First-principles data

We ran RPBE on r2SCAN geometries on substitutional Li on the Ta site in amorphous Ta₃₉Al₁₄N₄₇ (mean over sites) (remark: not checked against measurements; a learned potential made the glass; sites were chosen for an easy hop of the host's atom) and found that its dopant–vacancy pair binding energy, adjacent Ta vacancy, positive if attractive is -0.48 eV, its activation barrier for a jump into an adjacent vacant Ta site is 0.31 eV and its activation energy of the vacancy hop relative to that of Ta itself (difference in barriers minus vacancy binding) is -0.88 eV.